Crystal  Symmetry  System  Theory  Remark  Result
rhombohedral LaAlO3  -  V_La-Hf_Al associate, charge -2, atom: O with 1 Al at 1.81 Å, 1 Hf at 1.97 Å and 3 La at 2.71 to 2.78 Å, 2.0 Å from the defect  DFT (r2SCAN)  -  QTAIM atomic charge of O in the ground state -1.43 e; defect-induced change in the Bader charge on oxygen 0.12 e
polar orthorhombic (Pca21) HfO2 with Ca on 6.25% of the cation sites and compensating vacancies on 3.12% of the O sites  -  biaxially strained (0%) (111) film, single Hf30Ca2O62 SQS, coherent polarization reversal by exchange of the polar and nonpolar spacer layers  r2SCAN+rVV10  this method missed its lab check; real films switch at far lower fields  intrinsic Ec from the steepest slope of the path (forward) 11.6 MV/cm; intrinsic Ec from the steepest slope of the path (backward) 5.8 MV/cm
Ru(EtCp)2 adsorbed on Ru(10-15) precovered with 5.9 NH per nm²  -  1.69 nm² of surface per periodic cell  optB88-vdW//rev-vdW-DF2  the same calculation in rev-vdW-DF2 missed its lab check on clean surfaces; the layer rearranges into a higher form than its reference, and a lower one may exist; an adsorbate's ring lies on the surface, and has nearly left its metal; an adsorbed state may be short-lived; the search may have missed a lower arrangement of the layer  adsorption energy (negative values indicate binding) -1.22 eV; shift in adsorption energy vs. the clean surface (positive if weaker) 1.64 eV
amorphous In-Ga-Zn oxide (In:Ga:Zn = 2:1:1)  -  In atom (with a share of the trapped electrons; neighbours O at 2.19, 2.25, 2.25, 2.31 and 2.32 Å; nearest metal In at 2.85 Å; 3.73 Å from the defect) at an O vacancy holding one H (charge -1; as H on metal; the missing O was bonded to 1 In and 2 Ga; nearest metals Ga at 1.9 Å, Ga at 2.0 Å, In at 2.3 Å, In at 3.0 Å and Zn at 3.5 Å)  r2SCAN ΔSCF  not checked against measurements; a learned potential made the glass; it may ionize in a larger cell; metals trap two of the electrons, and in HSE06 such forms are almost never as stable as charge +1; without the cell's charged background, about 0.2 eV higher per unit of positive charge  ΔBE(In 3d) relative to the In mean in the defect-free film -0.44 eV
adsorbed atomic I on Ni/Si-terminated, (111)-oriented NiSi predosed with O to a coverage of 13.0 × 10¹⁴ atoms/cm²  -  1.16 nm² of surface per periodic cell  optB88-vdW//rev-vdW-DF2  the same calculation in rev-vdW-DF2 missed its lab check on clean surfaces; the surface itself rearranges; the layer rearranges into a lower form than its reference; may include a further rebuilding of the surface  adsorption energy (negative values indicate binding) -1.55 eV; shift in adsorption energy vs. the clean surface (positive if weaker) 1.25 eV
cubic Sc2O3  -  N_O-N_O associate, most stable configuration of each charge state  DFT (r2SCAN)  the supercell may bias an open shell's anisotropy; not checked against measurements  lowest eigenvalue of the elastic dipole tensor in charge state +1, with the Fermi level at the VBM (positive for lattice expansion) -3.7 eV; median eigenvalue of Pij for q = +1 and EF = Ev (positive = lattice expansion) 3.0 eV; most positive principal value of the elastic dipole tensor for charge state +1, Fermi level pinned at the VBM (positive for an expansive defect) 11.3 eV
I-covered ZrN(100) at a coverage of 9.5 I atoms/nm², starting from the clean surface  -  simulation cell with a 0.84 nm² cross-section parallel to the surface  r2SCAN+rVV10  from a provisional projection  ⟨ICOHP⟩ of intact Zr–N back bonds, before modification, surface Zr sites taking up 1 added I -3.69 eV; average Zr-N back-bond ICOHP after surface modification (unbroken bonds, surface Zr with 1 added I) -3.63 eV
the reaction Sc(MeCp)3* → Sc(cyclo[C(CH2)CHCHCHCH])(MeCp)2* + H* on Al/Sc-terminated Al3Sc(111) precovered with 2.0 (MeCp) per nm²  -  2.03 nm² cell  harmonic transition-state theory on rev-vdW-DF2  this method missed its lab check on clean surfaces' barriers; the surface itself rearranges; may be too fast, as any rise to the separated fragments isn't counted  log10 of the forward rate coefficient in s⁻¹ at 200 °C 4.5; log10 of the forward rate coefficient in s⁻¹ at 300 °C 6.0; log10 of the forward rate coefficient in s⁻¹ at 400 °C 7.1
interstitial hydrogen in amorphous tin zinc oxide (Sn:Zn = 2:1)  -  site-averaged value  HSE06 (relaxed in HSE06)  a learned potential made the glass; not checked against measurements; leaves out levels buried in the valence band, so may be too shallow; some of its traps are shallow in r2SCAN, and may ionise in a larger cell  EKS − E_CBM of the filled defect level, charge -1, hydroxyl plus two trapped electrons -1.08 eV
α-cristobalite SiO2(101) slab bearing 4.9 single silanols (≡Si-OH) per square nanometer of surface  -  band of the O-H stretch of OH bonded to Hf (2 modes per cell) at the reacting site before the step O-Hf(NEtMe)(OH)2* + H2O → O-Hf(OH)3* + HNEtMe (earlier: Hf(NEtMe)4 binds at O-H and loses NEtMe as HNEtMe, then H2O replaces the grafted group's NEtMe with OH, releasing HNEtMe (twice)), cell covering 1.6 square nanometres  rev-vdW-DF2  not checked against measurements  per-cell infrared absorption intensity for light polarized normal to the surface 14 km/mol
zinc-blende ZnSe  F-43m, no. 216  H_i-In_Zn associate, charge state 0  DFT (r2SCAN)  such values missed their lab check, which had only other elements  initial-state EB(defective) − EB(pristine) for Se 3d, averaged over 3 atoms 5.3 Å from the defect center -0.06 eV
Si(001)-(2×1) slab with the remaining surface sites passivated by hydrogen  -  band of the Si-H stretch of SiH bonded to Ge and two Si (one mode per cell) at the reacting site after the step Ge2H6(g) → Ge2H5* + H* (at the two atoms of one dimer (bare Si and bare Ge)), cell covering 2.4 square nanometres  r2SCAN+rVV10  the product may have lower forms  harmonic frequency ω 2158 cm-1; Morse-estimated fundamental ν01 2077 cm-1; harmonic freq. (deuterated, H → D) 1552 cm-1
clean (111) surface of copper  -  C atom (bonded to O and Co; one of 2 alike) of intact adsorbed dicobalt hexacarbonyl tert-butylacetylene, adsorbate coverage of 0.67 per nm²  r2SCAN ΔSCF on r2SCAN+rVV10 geometries  its lab check passed, but had no case like this; partly dissociated, with a bond stretched by over 18%  C 1s BE (vs. EF, one-point calibration to experiment) 286.14 eV
cubic Ir  Fm-3m, no. 225  silver as a solute on the (111) face, unreconstructed vicinal (332) surface, close-packed B-type steps (triangular microfacet), terrace width 12.5 Å, one Ag atom per 8.1 Å of step length  RPBE on rescaled PBEsol geometries  the same calculation in r2SCAN+rVV10 missed its lab check; a single point with large forces left, so relaxing it would change the energy  energy gain on moving from the preferred terrace site to the preferred step site (positive if more stable at the step) 0.30 eV; change in step formation energy per unit length when Ag moves from a terrace site to a step site -36 meV/Å; log₁₀(θ_step/θ_terrace) for the most favorable step and terrace sites in the dilute Boltzmann limit at 25 °C 5.1; log₁₀(θ_step/θ_terrace) for the most favorable step and terrace sites in the dilute Boltzmann limit at 200 °C 3.2; log₁₀(θ_step/θ_terrace) for the most favorable step and terrace sites in the dilute Boltzmann limit at 400 °C 2.3
amorphous indium gallium zinc oxide with an atomic ratio of In:Ga:Zn = 3:2:1  -  Ga atom (bonded to 4 O; to 5 O without the defect; 2.97 Å from the defect) at interstitial H (charge -1; as a hydroxyl; nearest metals Ga at 2.3 Å, Zn at 2.6 Å, In at 2.7 Å, Ga at 2.7 Å and Ga at 3.0 Å)  HSE06 on r2SCAN geometries  such values missed their lab check; a learned potential made the glass; it may ionize in a larger cell; metals trap two of the electrons, and in HSE06 such forms are almost never as stable as charge +1  NQCC C_Q for Ga-71 21.0 MHz
clean (0001) surface of hexagonal La2O3  -  Hf atom (bonded to 3 N and 5 C, and to O of the surface) of intact adsorbed HfCp(NMe2)3, adsorbate coverage of 0.83 per nm²  r2SCAN ΔSCF on r2SCAN+rVV10 geometries  not checked against measurements; a little less sure, as it converged slowly; less sure for a transition metal in a compound  Hf 4f7/2 BE shift vs. Hf bound to 3 N and 5 C in CpHf(NMe2)3 vapor 0.05 eV; final-state (screening) part of the Hf 4f7/2 shift (relative to Hf bonded to 3 N and 5 C in gaseous HfCp(NMe2)3) -1.01 eV